First-principles data

At the r²SCAN+D3(BJ)-ATM level, tetragonal Cu₃Zn (I4/mmm, #139) shows a density of states within about 0.4 eV of the Fermi energy of 0.270 states/eV per atom.
At the TM level, cubic CoNiCuAl (F-43m, #216) shows a density of states within about 0.4 eV of the Fermi energy of 0.896 states/eV per atom.
According to optB88-vdW, a S-on-Se substitution (S_{Se}) (site 5 of 5) in trigonal SnPt₄Se₁₀ (P-3m1, #164) (2.5% S doping) (remark: doubtful: differences from other cells or methods may come from unequal k-meshes, smearings or other settings) has a density of states within about 0.4 eV of the Fermi energy of 0.186 states/eV per atom.
According to r²SCAN+rVV10, C substituting for N (site 1 of 7) in Zr3Ti3NbN7 (Cm) (1 in 21) has a density of states within about 0.4 eV of the Fermi energy of 0.375 states/eV per atom.
At the GGA-PBEsol level, tetragonal Mn₂Au₃Al (P4mm, #99) shows a density of states within about 0.4 eV of the Fermi energy of 0.573 states/eV per atom, a spin polarisation in the vicinity of the Fermi level of -45.10 % and a maximum local spin moment of 3.934 μB.
According to HSE, rhombohedral SnZnGe₂O₆ (R3, #146) has a density of states within about 0.4 eV of the Fermi energy of 0.057 states/eV per atom.
According to r²SCAN, a neutral vacancy on the Y sublattice (V_{Y}) in tetragonal La₃YGa₄ (P4/mmm, #123) (32-atom supercell) has a density of states within about 0.4 eV of the Fermi energy of 0.642 states/eV per atom.
According to HSE, an In-on-Si substitution (In_{Si}) in tetragonal Rh₂CuSi (P4/mmm, #123) (1 of 8 replaced) has a density of states within about 0.4 eV of the Fermi energy of 0.316 states/eV per atom.
According to r²SCAN, neutral interstitial H (Hᵢ) in cubic Cu₇BiO₁₂ (Im-3, #204) (40-atom supercell) has a density of states within about 0.4 eV of the Fermi energy of 0.354 states/eV per atom.
At the r²SCAN+D3(BJ) level, a Si-on-P substitution (Si_{P}) in B8 AlP (1 of 24 replaced) shows a density of states within about 0.4 eV of the Fermi energy of 0.176 states/eV per atom.
According to GGA-PBEsol, orthorhombic MgIrZn₂ (Fmmm, #69) has a density of states within about 0.4 eV of the Fermi energy of 0.352 states/eV per atom.
According to GGA-PBEsol, Fe substituting for Mn in MnAgIn2Te4 (I-42m) (1 in 4) has a density of states within about 0.4 eV of the Fermi energy of 0.341 states/eV per atom, a spin polarisation in the vicinity of the Fermi level of -68.07 %, a M_tot per cell of 15.41 μB and a maximum local spin moment of 4.006 μB.
According to DFT-LDA, a Li-on-Mg substitution (Li_{Mg}) in tetragonal Ba₂MgAg₂ (P4/mbm, #127) (1 of 6 replaced) has a density of states within about 0.4 eV of the Fermi energy of 0.669 states/eV per atom.
According to vdW-DF-cx, hexagonal Hf₆CrPb₂ (P-62m, #189) has a density of states within about 0.4 eV of the Fermi energy of 0.852 states/eV per atom.
According to r²SCAN+rVV10, a neutral Pd-on-Zr antisite defect (Pd_{Zr}) in cubic Zr₆PtPd (Pm-3, #200) (32-atom supercell) has a density of states within about 0.4 eV of the Fermi energy of 0.972 states/eV per atom.
According to r²SCAN, a neutral Pd-on-Ge antisite defect (Pd_{Ge}) (site 1 of 3) in tetragonal La₂Pd₃TiGe₄ (P-4m2, #115) (30-atom supercell) has a density of states within about 0.4 eV of the Fermi energy of 0.496 states/eV per atom.
According to r²SCAN, a Zn-on-Au substitution (Zn_{Au}) (site 1 of 3) in rhombohedral Ca₃Au₄ (R-3, #148) (1 of 16 replaced) has a density of states within about 0.4 eV of the Fermi energy of 0.425 states/eV per atom.
According to vdW-DF2, neutral interstitial N (Nᵢ) in orthorhombic RhIn₅ (Pmma, #51) (24-atom supercell) has a density of states within about 0.4 eV of the Fermi energy of 0.389 states/eV per atom.
At the GGA-PBEsol level, S substituting for P (site 1 of 2) in AlB3P2As2 (P3m1) (1 in 8) shows a density of states within about 0.4 eV of the Fermi energy of 0.233 states/eV per atom.
According to DFT-LDA, orthorhombic HfZr₅Al₆ (Ima2, #46) (large pair separation) has a density of states within about 0.4 eV of the Fermi energy of 0.815 states/eV per atom.
According to HISS, a neutral vacancy on the Ta sublattice (V_{Ta}) (next to 8 W) in tetragonal Ta₄NbW₁₁ (P-4m2, #115) (32-atom supercell) has a density of states within about 0.4 eV of the Fermi energy of 0.442 states/eV per atom.
According to HSE, HfPtSi (P21/m) has a density of states within about 0.4 eV of the Fermi energy of 0.182 states/eV per atom.
At the r²SCAN+SOC level, Zr2Ta2WC5 (Cm) shows a density of states within about 0.4 eV of the Fermi energy of 0.284 states/eV per atom.
According to GGA-PBEsol, C substituting for N in Ti4InGeN2 (P-6m2) (1 in 8) has a density of states within about 0.4 eV of the Fermi energy of 0.507 states/eV per atom.